Calculated properties

formula  space group  case  theory  result
YIrIn2  Cmcm  -  DFT-r2SCAN  volume 21.8 Å³/atom
BiPd6O8  Fm-3m  -  DFT-r2SCAN  colour CIELAB (L*) 62; colour CIELAB (a*) 4; colour CIELAB (b*) -5; colour CIELAB (C*) 7
cubic Pd<sub>2</sub>CuZn  Fm-3m  -  DFT-r2SCAN  shear modulus 61.8 GPa; Young's modulus 165 GPa; Poisson ratio 0.34; density 10.5 g/cm³; hydrostatic bulk modulus 170 GPa; universal anisotropy index 1.5
Sr4AuGa3  Pmm2  -  DFT-r2SCAN  permittivity at 633 nm (ε1) -3.5; permittivity at 633 nm (ε2) 9.9
orthorhombic CaNiRu  Imma  99Ru nuclear gamma resonance (NGR) spectrum  DFT-r2SCAN  isomer shift against Ru metal (Ru) 0.20 mm/s; quadrupole coupling (Ru) 0.82 mm/s; field gradient Vzz (Ru) 10.6 ×10²¹ V/m²; field gradient's asymmetry (Ru) 0.16
tetragonal Ti<sub>4</sub>Rh<sub>5</sub>Pt<sub>4</sub>  I4/m  -  DFT-r2SCAN  nearest neighbours (Ti–Rh) 2.58 Å; nearest neighbours (Ti–Pt) 2.66 Å
MgPtP  Pmc21  -  DFT-r2SCAN  mean Bader charge (Mg) 1.68 e; mean Bader charge (Pt) -0.93 e; mean Bader charge (P) -0.75 e
cubic PdCuAuZn  F-43m  -  DFT-r2SCAN  formation energy -0.29 eV/atom
trigonal Ba<sub>3</sub>P<sub>2</sub>Se<sub>8</sub>  P-3m1  -  r2SCAN+rVV10 shifted to the HSE06 gap  refractive index at 589 nm (across c) 2.70; refractive index at 589 nm (along c) 2.63
L21 ThAu<sub>2</sub>In  -  -  DFT-r2SCAN  elastic constant (C11) 140 GPa; elastic constant (C12) 96.1 GPa; elastic constant (C44) 20.9 GPa
cubic FrEuF<sub>3</sub>  Pm-3m  -  DFT-r2SCAN  formation energy -3.56 eV/atom
orthorhombic Sr<sub>4</sub>V<sub>2</sub>O<sub>4</sub>(Se<sub>2</sub>O<sub>5</sub>)(SeO<sub>3</sub>)<sub>4</sub>  Fdd2  -  r2SCAN shifted to the HSE06 gap  refractive index at 589 nm (along a) 1.94; refractive index at 589 nm (along b) 1.92; refractive index at 589 nm (along c) 1.92